First-principles data

Within r²SCAN, Ti2Cr3Pt3 in Pmmm, #47 is found to have an incompressibility of 178 GPa.
Within r²SCAN, K3Ca2SbO6 in C2/m, #12 is found to have an incompressibility of 80 GPa.
tantalum oxide phosphate in Pnma, #62 (spin polarisation off) was studied in r²SCAN+U+rVV10, where its incompressibility equals 154 GPa.
HfMoMn in Imma was studied in r²SCAN, where its incompressibility equals 164 GPa.
Within r²SCAN+rVV10, In4SnSe8 in R3m, #160 is found to have an incompressibility of 48 GPa.
Measurements on CaFeSi2O6 (C2/c) find a bulk modulus of 119 GPa (hedenbergite, powder, isothermal, pressure derivative assumed 4, static compression). Within r²SCAN+U, clinopyroxene CaFeSi2O6 is found to have an incompressibility of 117 GPa.
Within GGA-PBEsol, ordered Hf0.75Ti0.25N in R-3m, #166 is found to have an incompressibility of 282 GPa.
α-distrontium divanadate was studied in r²SCAN+U, where its incompressibility equals 58 GPa.